Simulation summary

Crystal; Method; Remark; Computed band gap [eV]
ilmenite-type MnO3Sn; GGA-PBE; doubtful: the gap is so narrow that the bands may be crossed or inverted; 0.09